Simulation summary

r²SCAN+rVV10 predicts that a V_S–H pair near the amorphous HfO2/1L WS2 heterointerface (distance to interface 1 = 1.5 Å, in 1L-WS2) (remark: one site in one model; shallow levels aren't counted; the passivant doesn't stay bonded at the defect; its depth differs with its charge) has an equilibrium charge state at EF = E_VBM of monolayer WS2 of 1 e and a most stable charge state for EF at the CBM of single-layer WS2 of -1 e.